Calculated properties

[r²SCAN+rVV10] RbHgSiTe3 (space group C2/m): electric field gradient V_zz at Rb = 2.28 ×10²¹ V/m², EFG asymmetry (Rb) = 0.52, magnitude of e²qQ/h at the Rb site = 7.36 MHz, frequency of the uppermost Rb NQR line = 3.84 MHz, electric field gradient V_zz at Si = -2.80 ×10²¹ V/m², EFG asymmetry (Si) = 0.13
[r²SCAN+rVV10] tetragonal Sr2Ag4InBi3 (space group P-4m2, No. 115): electric field gradient V_zz at Sr = 2.19 ×10²¹ V/m², EFG asymmetry (Sr) = 0.64, magnitude of e²qQ/h at the Sr site = 16.2 MHz, frequency of the uppermost Sr NQR line = 2.61 MHz, electric field gradient V_zz at In = -12.0 ×10²¹ V/m², EFG asymmetry (In) = 0.00
[r²SCAN] monoclinic Ca2Ag2Ge (space group C2/c, No. 15): electric field gradient V_zz at Ca = -0.93 ×10²¹ V/m², EFG asymmetry (Ca) = 0.33, magnitude of e²qQ/h at the Ca site = 0.920 MHz, frequency of the uppermost Ca NQR line = 0.195 MHz, electric field gradient V_zz at Ag = 17.5 ×10²¹ V/m², EFG asymmetry (Ag) = 0.27
[r²SCAN+U] MnZr(AsO4)2 (space group I-4m2): electric field gradient V_zz at Mn = 2.69 ×10²¹ V/m², EFG asymmetry (Mn) = 0.00, magnitude of e²qQ/h at the Mn site = 21.5 MHz, frequency of the uppermost Mn NQR line = 6.44 MHz, electric field gradient V_zz at Zr = 0.35 ×10²¹ V/m², EFG asymmetry (Zr) = 0.01
[r²SCAN+rVV10] rhombohedral CaGa2Bi2 (space group R-3m, No. 166): electric field gradient V_zz at Ca = 0.62 ×10²¹ V/m², EFG asymmetry (Ca) = 0.00, magnitude of e²qQ/h at the Ca site = 0.607 MHz, frequency of the uppermost Ca NQR line = 0.130 MHz, electric field gradient V_zz at Ga = -6.01 ×10²¹ V/m², EFG asymmetry (Ga) = 0.00
[r²SCAN] monoclinic KVO2(IO3)2 (space group P21/c, No. 14): electric field gradient V_zz at K = -1.52 ×10²¹ V/m², EFG asymmetry (K) = 0.56, magnitude of e²qQ/h at the K site = 2.22 MHz, frequency of the uppermost K NQR line = 1.17 MHz, electric field gradient V_zz at V = 5.27 ×10²¹ V/m², EFG asymmetry (V) = 0.99
[r²SCAN+rVV10] monoclinic Na2CaZrSe4 (space group P2/m, No. 10): electric field gradient V_zz at Ca = 0.72 ×10²¹ V/m², EFG asymmetry (Ca) = 0.76, magnitude of e²qQ/h at the Ca site = 0.714 MHz, frequency of the uppermost Ca NQR line = 0.144 MHz, electric field gradient V_zz at Zr = -6.19 ×10²¹ V/m², EFG asymmetry (Zr) = 0.09
[r²SCAN] orthorhombic YSc2Ga4 (space group Immm, No. 71): electric field gradient V_zz at Y = -2.69 ×10²¹ V/m², EFG asymmetry (Y) = 0.50, electric field gradient V_zz at Sc = -1.00 ×10²¹ V/m², EFG asymmetry (Sc) = 0.16, magnitude of e²qQ/h at the Sc site = 5.30 MHz, frequency of the uppermost Sc NQR line = 1.13 MHz
[r²SCAN+rVV10] triclinic C20H28CuN10O8 (space group P-1, No. 2): electric field gradient V_zz at Cu = -7.43 ×10²¹ V/m², EFG asymmetry (Cu) = 0.07, magnitude of e²qQ/h at the Cu site = 39.5 MHz, frequency of the uppermost Cu NQR line = 19.8 MHz
[r²SCAN+rVV10] monoclinic Ta2NbTe6 (space group C2/m, No. 12): electric field gradient V_zz at Ta = -13.7 ×10²¹ V/m², EFG asymmetry (Ta) = 0.94, magnitude of e²qQ/h at the Ta site = 1050 MHz, frequency of the uppermost Ta NQR line = 204 MHz, electric field gradient V_zz at Nb = -5.35 ×10²¹ V/m², EFG asymmetry (Nb) = 0.83
[r²SCAN] cubic TaNi4Au (space group F-43m, No. 216): electric field gradient V_zz at Ta = 0.00 ×10²¹ V/m², electric field gradient V_zz at Ni = -3.53 ×10²¹ V/m², EFG asymmetry (Ni) = 0.00, magnitude of e²qQ/h at the Ni site = 13.8 MHz, frequency of the uppermost Ni NQR line = 6.92 MHz, electric field gradient V_zz at Au = 0.00 ×10²¹ V/m²
[r²SCAN+rVV10] CaLa2Bi9 (space group P4/mmm): electric field gradient V_zz at Ca = 0.08 ×10²¹ V/m², EFG asymmetry (Ca) = 0.00, magnitude of e²qQ/h at the Ca site = 0.075 MHz, frequency of the uppermost Ca NQR line = 0.016 MHz